Simulation summary

Crystal & Symmetry & Theory & Remark & Bulk modulus divided by modulus of rigidity & Longitudinal elastic wave velocity (v$_l$) [km s⁻¹] & Shear wave velocity [km s⁻¹] & Debye velocity [km s⁻¹] & Θ$_D$ [K] & Minimum lattice thermal conductivity [W m-1 K-1] \\
\hline
VNiPd & No. 44 & r²SCAN & metallic, and in good metals electrons carry most of the heat & 2.57 & 5.76 & 2.91 & 3.27 & 416 & 1.2 \\
Sr2Zn3Al5 & Ibam & r²SCAN & metallic, and in good metals electrons carry most of the heat & 1.47 & 5.35 & 3.19 & 3.53 & 382 & 0.86 \\
CaZnSiO$_4$·H$_2$O & No. 9 & r²SCAN & - & 2.08 & 6.88 & 3.72 & 4.15 & 562 & 1.6 \\
LaAgAl2 & R-3m & r²SCAN & metallic, and in good metals electrons carry most of the heat & 2.16 & 4.62 & 2.47 & 2.76 & 297 & 0.69 \\
Ta$_4$PtSi & No. 124 & r²SCAN & metallic, and in good metals electrons carry most of the heat & 2.26 & 4.88 & 2.57 & 2.87 & 334 & 0.85 \\
MgCo$_2$IrC & No. 123 & r²SCAN & metallic, and in good metals electrons carry most of the heat & 1.86 & 5.78 & 3.24 & 3.60 & 470 & 1.3 \\
double perovskite Eu$_2$MgIrO$_6$ & - & r²SCAN & - & 2.38 & 5.43 & 2.82 & 3.15 & 411 & 1.2 \\
MgZrIn & No. 194 & r²SCAN & metallic, and in good metals electrons carry most of the heat & 1.36 & 5.26 & 3.20 & 3.54 & 378 & 0.84 \\
NdScGe & No. 139 & r²SCAN & metallic, and in good metals electrons carry most of the heat & 1.48 & 4.81 & 2.87 & 3.18 & 324 & 0.69 \\
Rb2AgRhCl6 & Fm-3m & r²SCAN+rVV10 & - & 2.39 & 4.00 & 2.07 & 2.32 & 237 & 0.53 \\
Ta$_6$VMo & No. 139 & r²SCAN & metallic, and in good metals electrons carry most of the heat & 2.72 & 4.48 & 2.22 & 2.49 & 287 & 0.74 \\
CuGaTeS & No. 24 & r²SCAN & - & 2.12 & 4.50 & 2.42 & 2.70 & 284 & 0.65 \\